Calculated properties

compound; space group; system; method; lattice parameter a [Å]; b lattice parameter [Å]; unit-cell parameter c [Å]; ρ_calc [g/cm³]; average nearest-neighbor distance [Å]; shortest Nb–neighbor distance in the first coordination shell [Å]
NbPd2; Immm, #71; P = 9 GPa; DFT-r2SCAN; 2.786; 3.888; 8.298; 11.30; 2.763; 2.763